First-principles data

gas-phase reaction CH3CH2OH + Si(NH2)4 → NH3 + Si(NH2)3(OCH2CH3), second reactant: a molecular model of an amino group; surface modeled: silicon nitride
functional: transition-state theory with Eckart tunneling on CCSD(T)//ωB97X-D3(BJ)
remark: not checked against measurements
log10 of the high-pressure-limit rate constant (cm³ molecule⁻¹ s⁻¹) at 100 °C: -24.4
log10 of the high-pressure-limit rate constant (cm³ molecule⁻¹ s⁻¹) at 200 °C: -22.4
log10 of the high-pressure-limit rate constant (cm³ molecule⁻¹ s⁻¹) at 300 °C: -21.1
log10 of the high-pressure-limit rate constant (cm³ molecule⁻¹ s⁻¹) at 400 °C: -20.1

amorphous GaZnO_x (Ga/Zn = 2/1), Ga atom (bonded to 4 O; 3.34 Å from the defect) at an O vacancy holding one H (charge -1; as H on metal; the missing O was bonded to 3 Ga; nearest metals Ga at 1.4 Å, Ga at 1.6 Å, Ga at 2.2 Å, Ga at 3.4 Å and Zn at 3.4 Å)
functional: HSE06 on r2SCAN geometries
remark: such values missed their lab check; a learned potential made the glass; metals trap two of the electrons, and in HSE06 such forms are almost never as stable as charge +1
⁷¹Ga quadrupolar coupling constant C_Q: -25.1 MHz

InGaZnO4 [P2/m], S on O's site, Ga and Zn ordered in rows, charge +1, spin 1/2, on the O site with 2 Ga and 2 Zn at a mean 2.03 Å, about Cs symmetry, nucleus: O with 1 Zn at 1.95 Å and 3 In at 2.17 to 2.18 Å, 2.94 Å from the atom with the most spin
functional: HSE06
remark: this charge is never the stable one
Fermi contact hyperfine coupling a_iso of ¹⁷O: -16.5 MHz
uniaxial hyperfine constant b of the oxygen-17 nucleus (A∥ = a + 2b): -11.8 MHz
¹⁷O nuclear quadrupole coupling e²Qq/h: -0.85 MHz
quadrupolar asymmetry parameter ηQ: 0.35
net unpaired spin inside the atomic Voronoi polyhedron: 0.069 electrons
local s-channel spin population (PAW-sphere projection): 0.003 electrons

OH-terminated α-cristobalite SiO2(101), 4.9 single SiOH/nm², reaction O-Zr(NMe2)3* → O-ZrH(NMe2)2* + MeN=CH2 (β-hydride elimination; following O-H* + Zr(NMe2)4 → O-Zr(NMe2)3* + HNMe2; the grafted Zr is bonded to one O and one OH of the surface), 1.63 nm² supercell
functional: rev-vdW-DF2//r2SCAN+rVV10
remark: not checked against measurements
activation energy Ea: 1.60 eV
backward barrier from the adsorbed products: 0.27 eV
overall energy barrier including desorption (largest rise from any state to a later one): 2.27 eV

CH4 on β-Si3N4(0001) with surface coverages of 6.0 NH2/nm² and 6.0 NH/nm², not dissociated, surface concentration 0.67E14 cm-2
functional: rev-vdW-DF2//r2SCAN+rVV10
remark: not checked against measurements
ΔE_ads (negative means binding): -0.12 eV

O-precovered Mo(110) (θ = 0.5 ML, threefold hollows, 2×1 structure), reaction aniline → C6H6N* + H* (by C-H scission, with the H going to the surface's O), surface cell area 1.12 nm²
functional: optB88-vdW//r2SCAN+rVV10
remark: r2SCAN+rVV10 missed its lab check on barriers
activation barrier relative to the adsorbed state: 1.23 eV
saddle-point energy relative to the isolated reactants: -0.13 eV

the reaction CH3CH2CH2* → CH3CHCH2* + H* on Rh(211)
functional: r2SCAN+rVV10//rev-vdW-DF2
remark: not checked against measurements; the slab's lower magnetic state isn't used
reaction energy relative to isolated adsorbed species, without coadsorbate interactions: -0.60 eV

amorphous GaZnO_x (Ga/Zn = 5/1), O atom (neighbours Ga at 1.84 Å (which has 4 O), Ga at 1.89 Å (3 O), Ga at 1.94 Å (5 O); 2.78 Å from the defect) at an O vacancy (charge +1; the missing O was bonded to 3 Ga; nearest metals Ga at 1.6 Å, Ga at 2.3 Å, Ga at 2.5 Å, Ga at 2.9 Å and Ga at 3.3 Å)
functional: LAK on r2SCAN geometries
remark: a learned potential made the glass; it may ionize in a larger cell; this form is never the stable one in HSE06
l = 0 component of the spin population in the atom's PAW augmentation sphere: 0.007 electrons
p-projected spin density integrated over the atomic PAW sphere: 0.031 electrons

the reaction WO3* → WO2* + O* on W(110)
functional: rev-vdW-DF2
W-O separation at the saddle point for the dissociating bond: 2.67 Å
abs(ν_imag) at the TS, rigid slab: 24 cm^-1
net atomic Bader charges summed over the adsorbate in the transition state: -2.23 e
E_ZPE(TS) − E_ZPE(IS): -0.02 eV

a free-standing (001) film of 6 cation layers cut from tetragonal (P42/nmc) HfO2, indexed on a 3.6 × 3.6 × 5.2 Å cell, in-plane lattice relaxed, with areas as cut, bare
functional: HSE06 on r2SCAN+rVV10 geometries
remark: not checked against measurements
energy of the parent bulk crystal relative to the bulk monoclinic (P21/c) phase: 154.7 meV per cation

bare Ru(0001), tetrakis(dimethylamido)titanium adsorbed on a full inhibitor layer of aniline (bound by aniline → C6H6N* + ½ H2; 1.9 per nm²), 1.57 nm² cell, gas at 10 Pa
functional: transition-state theory on optB88-vdW//r2SCAN+rVV10
remark: not checked against measurements; with estimated vibrations
log₁₀ of the equilibrium fractional surface coverage of the undissociated molecule at 250 °C, reactions excluded: -5.1

Si0.5Ge0.5(100)-(2×1):Cl surface with one Cl bonded to each dimer atom, recoil ejection of Cl from the surface, Cl recoil perpendicular to and away from the surface, site 0.11 Å below the outermost atom, 1 Cl–Si surface bond, cell area 1.22 nm², 0 K
functional: PBEsol on r2SCAN geometries
remark: not checked against measurements
energy required to fully detach neutral Cl without re-optimisation of any atomic positions: 4.34 eV

Mo(CO)6 adsorbed on Si(100)-(2×1) with one OH and one H per dimer, all OH on the same side of the row, not dissociated, surface concentration 0.85E14 cm-2
functional: HSE06-D3//r2SCAN+rVV10
remark: not checked against measurements
ΔE_ads (negative means binding): -0.56 eV

F–H bond scission in adsorbed HF on Ir(211) with a F precoverage of 14.6 × 10^14 cm⁻², supercell area of 1.09 nm²
functional: RPBE//rev-vdW-DF2
remark: the layer has a lower arrangement that the search missed; the layer rearranges into a higher form than its reference, and a lower one may exist; only an estimate, as no saddle converged
TS energy vs. gas-phase reactant: 2.09 eV
transition-state energy relative to that on the clean surface, both referenced to the gas phase: 1.74 eV

HfCl4 adsorbed on fluorinated rutile TiO2(110) with 5.2 terminal and 5.2 bridging F per nm², not dissociated, surface concentration 0.87E14 cm-2
functional: r2SCAN+rVV10
remark: not checked against measurements; depends on the slab's thickness; the surface is metastable, as it has a lower form
ΔE_ads (negative means binding): -0.72 eV

gas-phase dissociative ionization e⁻ + SiF4(NHMe2) → SiF4⁺ + HNMe2 + 2 e⁻
functional: r2SCAN-D4//ωB97X-D3(BJ)
remark: not checked against measurements
reaction threshold energy from thermochemistry at 0 K: 15.29 eV